First-principles data

| compound | symmetry | system | functional | remark | result |
|---|---|---|---|---|---|
| Rh2Te | P31m | neutral Te-on-Rh antisite (4-fold site), 27-atom cell | DFT (r2SCAN) | - | mean outward displacement of first-shell atoms from the defect site 0.454 Å; largest host-atom relaxation distance 1.828 Å |
| Co3Cu2 | R-3m | - | DFT-PBEsol | - | enthalpy of formation 0.10 eV/atom |
| Ti8C4NO3 | R-3m | neutral N antisite on the C site (site 2 of 2), 32-atom cell | r2SCAN+D3(BJ) | - | density of electronic states g(E) within roughly 0.4 eV on either side of the Fermi level 0.373 states/eV per atom |
| Ag2Cr3TaS8 | R-3m | neutral Cr vacancy, 28-atom cell, from the pure elements | DFT (r2SCAN) | - | energy of formation 4.58 eV |
| Sr2LaAl2Ge4 | C2/m | - | DFT (r2SCAN) | - | average nearest-neighbor distance for strontium atoms 3.084 Å; average nearest-neighbor distance for lanthanum atoms 3.247 Å |
| RbAuSeS2 | C2/c | (100)-oriented surface, 9.1 Å film | DFT (r2SCAN) | doubtful: the cells may differ in a second way, such as a distortion that only some of them made, so their differences needn't come from the stated change | ionisation energy 4.91 eV |
| Ca2Ag3AuSi2S8 | P2 | - | PET-OMAD-S (machine-learned potential) | - | enthalpy of formation -0.82 eV/atom |
| potassium hexachloromanganate(IV) (K2MnCl6) | Fm-3m | Se substitutional on Cl, 1 in 24 | hybrid DFT (HSE06) | - | net magnetic moment of the simulation cell (spin only) 15 μB; largest atomic spin magnetic moment 3.527 μB |
| Cs2Fe2TeI7 | P1 | far pair | DFT-PBEsol | not the ground state | calculated energy separation between the highest filled and lowest empty states 0.101 eV |
| Rb2NaNbOF5 | I4mm | neutral Rb vacancy defect, 30-atom cell, from the pure elements | DFT-PBEsol | - | energy of formation 0.81 eV |
| calcium ruthenium trioxide (CaRuO3) | R-3c | (11-20)-oriented surface, 5.5 Å film | DFT (r2SCAN) | doubtful: the cell isn't fully relaxed | density of electronic states g(E) within roughly 0.2 eV on either side of the Fermi level 0.331 states/eV per atom; spin polarization near the Fermi level -90.83 %; largest atomic spin magnetic moment 1.140 μB |
| In2Pd4SnSbBi2 | Cm | - | SOGGA | - | calculated band-gap energy 0.00 eV |